With HISS+SOC, we obtain for AgFrS [Cmcm] a computed bandgap of 3.0 eV.

Calculations on Ti3MgC [Pm-3m] with r2SCAN yield an intrinsic resistivity at 300 K of 33 μΩ-cm.

Calculations on PbZrZnO5 [P-1] with PBEsol (remark: doubtful) yield an average ε_∞ of 6.186 and a static refractive index n(0) averaged over directions of 2.487.

Calculations on HgAt [F-43m] with r2SCAN yield a mean density of states in a window of roughly ±0.2 eV centred on E_F of 0.709 states/eV per atom and a Fermi velocity averaged over the Fermi surface of 4.319 10⁵ m/s.

With PBEsol, we obtain for CaBr4 [P-1] a formation energy per atom of -1.4 eV per atom.

With PBEsol, we obtain for Ga3PAsSb [Imm2] a minimum optical phonon frequency ω_min at the Γ point (imaginary modes negative) of 56.72 cm-1.

With PBEsol, we obtain for In2Hf2N [R-3m] a mean density of states in a window of roughly ±0.2 eV centred on E_F of 0.376 states/eV per atom.

With rev-vdW-DF2, we obtain for RuNb2 [Fmmm] a mean density of states in a window of roughly ±0.4 eV centred on E_F of 0.921 states/eV per atom.

Calculations on AlB2-type VB2 [P6/mmm] with AM05 yield a mean density of states in a window of roughly ±0.2 eV centred on E_F of 0.392 states/eV per atom and a Fermi velocity averaged over the Fermi surface of 5.029 10⁵ m/s.

Calculations on La3LuO6 [P3m1] with r2SCAN (remark: without LO-TO splitting) yield a highest Γ-point phonon frequency of 552 cm-1.

Calculations on MoW2Nb [F-43m] with SCAN+rVV10 yield an atomic volume of 16 Å³/atom.

With HSE06, we obtain for AlTaZr [Imma] an atomic volume of 19 Å³/atom.